Computed values

Within HSE06, as a correction to r2SCAN+rVV10, a CdBaSbF(102) slab (space group #129) is found to have an ionization potential from the HSE06 hybrid functional of 3.71 eV and a hybrid-functional (HSE06) electron affinity at the most stable facet of 2.84 eV.